We ran r2SCAN on P63mc AlN containing 3.0×10²¹ cm⁻³ of O_N substitutional defects (6.25% of N sites) (regularly spaced neutral dopants, constrained to the pristine r2SCAN cell, no SO coupling) (remark: the same calculation in HSE06 missed its lab check) and found that its electron optical mass parallel to c for the rigid-band host at equal carrier concentration is 0.472 m₀ and its optical effective mass perpendicular to the c axis (undoped host, rigid bands, same electron concentration) is 0.596 m₀.

We ran LAK on r²SCAN geometries on InAlP2 (P-4m2) with Cd on 12.5% of the Al sites (1.4×10²¹ cm⁻³) (ordered alloy, periodic array of neutral dopants, at the undoped r2SCAN lattice, no spin-orbit coupling) (remark: the same calculation in HSE06 missed its lab check) and found that its hole optical effective mass along c from the rigid bands of the pristine host at equal carrier density is 0.758 m₀ and its optical effective mass perpendicular to the c axis of the undoped host in the rigid-band approximation at the same hole concentration is 0.720 m₀.